When an O vacancy in amorphous In-Ga-Zn oxide (In:Ga:Zn = 2:1:1) (mean over samples) is calculated with HISS + transition-state theory with r²SCAN prefactors (remark: a learned potential made the glass; not checked against measurements), the E_a of defect diffusion in charge state +2, 100–400 °C is 1.38 eV.
When an O vacancy in amorphous In-Ga-Zn oxide (In:Ga:Zn = 3:1:2) (mean over samples) is calculated with DD-PBE0 + transition-state theory with r²SCAN prefactors (remark: a learned potential made the glass; not checked against measurements), the E_a of defect diffusion in charge state +2, 100–400 °C is 1.44 eV.
We ran DD-PBE0 + transition-state theory with r²SCAN prefactors on an O vacancy in amorphous In-Ga-Zn oxide (In:Ga:Zn = 1:4:1) (174-atom sample no. 5) (remark: a learned potential made the glass; not checked against measurements; the highest saddle's energy is only estimated) and found that its E_a of defect diffusion in charge state +2, 100–400 °C is 1.62 eV and its log10 of the diffusion pre-exponential factor D_0 in cm²/s, charge state +2, 100 to 400 °C is -0.5.
When oxygen vacancy (V_O) in amorphous indium gallium zinc oxide with In:Ga:Zn = 2:3:1 (structure 3, 174 atoms per cell) is calculated with HSE06 (relaxed in HSE06) + transition-state theory with r²SCAN prefactors (remark: a learned potential made the glass; not checked against measurements), the E_a of defect diffusion in charge state +2, 100–400 °C is 1.30 eV and the log10 of the diffusion pre-exponential factor D_0 in cm²/s, charge state +2, 100 to 400 °C is -3.0.
When an O vacancy in amorphous InGaZnO4 (mean over samples) is calculated with HISS + transition-state theory with r²SCAN prefactors (remark: a learned potential made the glass; not checked against measurements), the E_a of defect diffusion in charge state +2, 100–400 °C is 1.54 eV.
We ran HSE06 + transition-state theory with r²SCAN prefactors on oxygen vacancy (V_O) in amorphous indium gallium zinc oxide with In:Ga:Zn = 10:1:1 (structure 1, 177 atoms per cell) (remark: a learned potential made the glass; not checked against measurements) and found that its E_a of defect diffusion in charge state +2, 100–400 °C is 1.32 eV and its log10 of the diffusion pre-exponential factor D_0 in cm²/s, charge state +2, 100 to 400 °C is -1.0.
When oxygen vacancy in amorphous indium–gallium oxide (In:Ga atomic ratio 3:1) (structure 8, 180 atoms per cell) is calculated with HISS + transition-state theory with r²SCAN prefactors (remark: a learned potential made the glass; not checked against measurements; the highest saddle's energy is only estimated; corrected for the glass's own relaxation), the E_a of defect diffusion in charge state +2, 100–400 °C is 1.90 eV and the log10 of the diffusion pre-exponential factor D_0 in cm²/s, charge state +2, 100 to 400 °C is 0.2.
When an O vacancy in amorphous In-Ga-Zn oxide (In:Ga:Zn = 5:1:3) (168-atom sample no. 3) is calculated with HSE06 (relaxed in HSE06) + transition-state theory with r²SCAN prefactors (remark: a learned potential made the glass; not checked against measurements), the E_a of defect diffusion in charge state +2, 100–400 °C is 1.59 eV and the log10 of the diffusion pre-exponential factor D_0 in cm²/s, charge state +2, 100 to 400 °C is -0.3.
When H interstitial in amorphous Ga-Zn-O (Ga:Zn = 5:1) (structure 7, 174 atoms per cell) is calculated with HSE06 (relaxed in HSE06) + transition-state theory with r²SCAN prefactors (remark: a learned potential made the glass; the activation energy is too high, to judge by measurements), the E_a of defect diffusion in charge state +1, 100–400 °C is 1.15 eV and the log10 of the diffusion pre-exponential factor D_0 in cm²/s, charge state +1, 100 to 400 °C is -1.4.
We ran r²SCAN + transition-state theory on H interstitial in amorphous In-Ga-O (In:Ga = 1:1) (structure 8, 180 atoms per cell) (remark: a learned potential made the glass; the activation energy is too high, to judge by measurements) and found that its E_a of defect diffusion in charge state +1, 100–400 °C is 1.46 eV and its log10 of the diffusion pre-exponential factor D_0 in cm²/s, charge state +1, 100 to 400 °C is -0.8.
When an O vacancy in amorphous In-Ga-Zn oxide (In:Ga:Zn = 2:1:3) (162-atom sample no. 4) is calculated with r²SCAN + transition-state theory (remark: a learned potential made the glass; not checked against measurements; corrected for the glass's own relaxation), the E_a of defect diffusion in charge state +2, 100–400 °C is 1.45 eV and the log10 of the diffusion pre-exponential factor D_0 in cm²/s, charge state +2, 100 to 400 °C is -0.7.
When oxygen vacancy in amorphous gallium–zinc oxide (Ga:Zn atomic ratio 1:1) (structure 7, 162 atoms per cell) is calculated with HSE06 + transition-state theory with r²SCAN prefactors (remark: a learned potential made the glass; not checked against measurements), the E_a of defect diffusion in charge state +2, 100–400 °C is 1.73 eV and the log10 of the diffusion pre-exponential factor D_0 in cm²/s, charge state +2, 100 to 400 °C is -0.9.
We ran r²SCAN + transition-state theory on oxygen vacancy (V_O) in amorphous indium gallium zinc oxide with In:Ga:Zn = 3:1:1 (structure 7, 168 atoms per cell) (remark: a learned potential made the glass; not checked against measurements; corrected for the glass's own relaxation) and found that its E_a of defect diffusion in charge state +2, 100–400 °C is 0.79 eV and its log10 of the diffusion pre-exponential factor D_0 in cm²/s, charge state +2, 100 to 400 °C is -2.0.
When hydrogen interstitial defect in amorphous In-Ga-Zn oxide of metal composition In:Ga:Zn = 4:1:1 (structure 4, 174 atoms per cell) is calculated with HISS + transition-state theory with r²SCAN prefactors (remark: a learned potential made the glass; the activation energy is too high, to judge by measurements), the E_a of defect diffusion in charge state +1, 100–400 °C is 1.50 eV and the log10 of the diffusion pre-exponential factor D_0 in cm²/s, charge state +1, 100 to 400 °C is -0.7.
When hydrogen interstitial defect in amorphous In-Ga-Zn oxide of metal composition In:Ga:Zn = 1:2:1 (structure 1, 171 atoms per cell) is calculated with HISS + transition-state theory with r²SCAN prefactors (remark: a learned potential made the glass; the activation energy is too high, to judge by measurements), the E_a of defect diffusion in charge state +1, 100–400 °C is 1.30 eV and the log10 of the diffusion pre-exponential factor D_0 in cm²/s, charge state +1, 100 to 400 °C is -1.8.
When H interstitial in amorphous In-Zn-O (In:Zn = 1:3) (structure 6, 153 atoms per cell) is calculated with HSE06 + transition-state theory with r²SCAN prefactors (remark: a learned potential made the glass; the activation energy is too high, to judge by measurements), the E_a of defect diffusion in charge state +1, 100–400 °C is 1.53 eV and the log10 of the diffusion pre-exponential factor D_0 in cm²/s, charge state +1, 100 to 400 °C is -1.3.